| compound | symmetry | case | theory | remark | result |
|---|---|---|---|---|---|
| ordered Hf<sub>0.5</sub>Zr<sub>0.5</sub>O<sub>2</sub> | Pc, #7 | copper at the hafnium position (CuHf), spin magnetic moments of 3 and 2 μB in charge states 0 and -1, respectively | HISS | the same atoms are lower as another defect; the spin is unsure; a lower electronic state was found; a real capture probably passes through an excited state; such barriers missed their lab check, and real ones can be far lower | activation barrier for capture of an electron at charge 0, Marcus model 2.49 eV |
| V_O near the interface of m-HfO<sub>2</sub> (001) over amorphous SiO<sub>2</sub> | - | 2.5 Å into the monoclinic HfO2 from interface 1, total charge 0, reaction: among the atoms of the O vacancy + H2, a step that breaks Hf-H and forms Hf-H and Hf-H | HSE | one path at one site in one model; the path dips below its end; the products have a lower arrangement; not checked against measurements | formation energy of the final state from the neutral site and gas-phase H<sub>2</sub> -0.66 eV |
| Hf(MeCp)2Me(OMe) adsorbed on TiN(111), with a full layer of NH in the places of the next N | - | adsorbed as the whole molecule, 0.68 per square nanometre | vdW-DF2 | not checked against measurements; an idealized termination | E<sub>slab</sub>+ads − E<sub>slab</sub> − E<sub>ads</sub>,free -0.75 eV |
| amorphous InGaZnO4 of low density (4.75 g/cm³) | - | O atom (bonded to 1 In, 1 Ga and 1 Zn; 2.95 Å from the defect) at interstitial H (charge -1; as H on metal; nearest metals Zn at 1.7 Å, In at 2.1 Å, Zn at 2.9 Å, In at 2.9 Å and Ga at 3.3 Å) | LAK on r2SCAN geometries | such values missed their lab check; a learned potential made the glass; usually not the lowest form at this charge | oxygen-17 quadrupolar coupling C_Q 4.28 MHz |
| Si(111), with one F on each top Si atom | - | etch step F2(g) → F (on a further Si) + F (on its neighbour Si and a further Si), with the surface's Si-Si parted (the first reaction of F2 near the Si-Si back bond of (*Si)3SiF), 1.15 nm² cell | HSE06-D3(BJ)//r2SCAN+rVV10 | r2SCAN+rVV10 missed its lab check on barriers; another bond may react more easily | barrier height measured from the adsorbed state 0.39 eV; E<sub>TS</sub> − E<sub>separated</sub> reactants 0.35 eV; E<sub>b</sub>,rev 5.66 eV; max_(i<j) (E<sub>j</sub> − E<sub>i</sub>) along the reaction path 0.39 eV |
| Mn at the Cu(111)/C-terminated 3C-SiC(-1-1-1) coincidence interface | - | 0.72 nm² of interface per solute atom, surface cell ratio 13:9, relative rotation 13.9°, residual SiC strain -1.4% / -1.4% | r²SCAN | not checked against measurements; an idealized interface, with no sites tried inside the SiC; includes a transfer of charge that parted faces wouldn't have | ΔE<sub>seg</sub>^s, bulk Cu substitutional site → SiC fracture surface (negative if segregation is favored) -1.34 eV |
| atomic F adsorbed on Ru(0001) precovered with 7.9 O per nm² | - | 1.02 nm² cell | optB88-vdW//rev-vdW-DF2 | the same calculation in rev-vdW-DF2 missed its lab check on clean surfaces | chemisorption or physisorption energy (negative if bound) -3.77 eV; adsorption energy penalty vs. the clean surface (positive = weaker binding) 0.48 eV |
| hydroxylated (101) surface of α-cristobalite SiO<sub>2</sub>, 4.9 OH nm⁻², all single silanols | - | reaction O-Hf(NEtMe)3* + H2O2 → O-Hf(NEtMe)2(OOH)* + HNEtMe (co-reactant's ligand exchange; following O-H* + Hf(NEtMe)4 → O-Hf(NEtMe)3* + HNEtMe; the grafted Hf is bonded to one O and one OH of the surface), 1.63 nm² surface cell | rev-vdW-DF2//r2SCAN+rVV10 | not checked against measurements | energy of adsorption before reaction, with negative values for bound states -0.75 eV; reaction energy from separated reactants to separated products -0.57 eV; reaction energy ΔE, separated reactants → separated products, at the most favorable site found -1.01 eV; product-complex energy relative to the separated reactants (products adsorbed, not yet desorbed) -1.19 eV; desorption energy of the volatile product 0.62 eV |
| H interstitial in amorphous In-Ga-Zn-O (In:Ga:Zn = 1:4:1) | - | independent structural model 7 with 174 atoms | r2SCAN + transition-state theory | a learned potential made the glass; the activation energy is too high, to judge by measurements | log₁₀(D / cm² s⁻¹) in charge state +1 at 100 °C -18.3; log₁₀(D / cm² s⁻¹) in charge state +1 at 200 °C -14.8; log₁₀(D / cm² s⁻¹) in charge state +1 at 300 °C -12.6; log₁₀(D / cm² s⁻¹) in charge state +1 at 400 °C -11.0 |
| polar orthorhombic (Pca21) Hf0.5Zr0.5O2 with Gd on 6.25% of the cation sites and compensating vacancies on 1.56% of the O sites | - | (001) film at +3% biaxial strain, one quasi-random Hf15Zr15Gd2O63 cell, uniform polarization reversal with oxygen crossing the cation planes, through Pbcm | LDA | the same calculation in r2SCAN+rVV10 missed its lab check; real films switch at far lower fields | forward intrinsic coercive field (maximum-slope estimate from the switching path) 15.5 MV/cm; intrinsic coercive field for backward switching, from the steepest slope of the energy path 14.5 MV/cm |
| GaAs | - | strontium at the gallium position (SrGa), 1E20 defects/cm3 of charge -1, Sr relaxes away from the ideal site, no phonon scattering by carriers, single-mode RTA, 300 K | PBEsol (partly with r2SCAN force constants) + T-matrix and Boltzmann transport | the same calculation in r2SCAN missed its lab check on dopants that give free carriers; the defect's scattering is probably a little low; from a small supercell, whose images affect the defect strongly; rough, as an atom is too loosely held to be harmonic | frequency at which the cumulative κ<sub>L</sub> reaches 50% of its total 2.1 THz; MFP below which phonons contribute 50% of the lattice thermal conductivity 53 nm |
| N<sub>2</sub>_i molecule in a-In-Ga-Zn-O at an In:Ga:Zn atomic ratio of 1:2:1 | - | site beside a cavity, molecular N<sub>2</sub> when q = 0, no metal–N bond at either end, n-type limit with E<sub>F</sub> at the CBM, vs. N<sub>2</sub> gas | r²SCAN | a learned potential made the glass; not checked against measurements; without dispersion; one site in one model; includes a lasting rearrangement of the glass | E<sub>form</sub>, charge state 0 1.10 eV |
| Al<sub>2</sub>Sc | Fd-3m, #227 | aluminum self-interstitial (Al<sub>i</sub>) | PBEsol + defect scattering theory | not checked against measurements; a host atom left its site as it relaxed | residual resistivity per atomic percent in the dilute limit 26.0 μΩ cm per at.% |
| polar orthorhombic (Pca21) HfO2 with Lu on 12.5% of the cation sites and compensating vacancies on 3.12% of the O sites | - | stress-free, one quasi-random Hf28Lu4O62 cell, uniform polarization reversal with oxygen crossing the cation planes, through Pbcm | LDA | the same calculation in r2SCAN+rVV10 missed its lab check; real films switch at far lower fields | forward intrinsic coercive field (maximum-slope estimate from the switching path) 21.3 MV/cm; intrinsic coercive field for backward switching, from the steepest slope of the energy path 26.6 MV/cm |
| wurtzite ZnO | P63mc | interstitial Li, charge +1, atom: Li with 3 O at 1.92 Å and 6 Zn at 2.40 to 2.48 Å, part of the defect | PBEsol ΔSCF on r2SCAN geometries | such values missed their lab check, which had only other elements | Li 1s binding energy minus that of lithium substituting for zinc in charge state -1 2.38 eV |
| 5-layer stack of MoS2 in AbA BaB CbC BcB CbC stacking | - | stacking sequence read from the bottom up, capital letters denote anions | LDA | not checked against measurements | atom-averaged electrostatic potential of layer 2 minus that of layer 1 (counting from the bottom) 15.4 mV; atom-averaged electrostatic potential of layer 3 minus that of layer 2 (counting from the bottom) 81.2 mV; atom-averaged electrostatic potential of layer 4 minus that of layer 3 (counting from the bottom) -0.6 mV; atom-averaged electrostatic potential of layer 5 minus that of layer 4 (counting from the bottom) -12.9 mV |